{"formula": "bare CoSi2(111), ending in a Si-Co-Si trilayer", "case": "I atom (in I2Si; bonded to Si, and to Co of the surface) of reacted SiI4 (split into I2Si (on Co and Si) and 2 × I (on Co and Si)), coverage 0.91 per nm²", "xc": "RPBE ΔSCF on r²SCAN+rVV10 geometries", "remark": "not checked against measurements; other products may be lower", "I 3d5/2 binding energy shift relative to I bonded to Si in gas-phase SiI4 (work function of the adsorbate-free surface added) [eV]": -1.31}